First-principles data

Within HSE06 on r2SCAN geometries, an O atom (bonded to 1 In, 1 Ga and 1 Zn; 2.93 Å from the defect) at an O vacancy holding two H (charge 0; as two H on metals; the missing O was bonded to 2 Ga and 1 Zn; nearest metals Ga at 1.7 Å, Ga at 1.9 Å, Zn at 2.0 Å, Zn at 3.8 Å and In at 3.9 Å) in a-InGaZnO4 (remark: such values missed their lab check; a learned potential made the glass) is found to have a ¹⁷O quadrupole coupling C_Q (eQV_zz/h) of 5.42 MHz.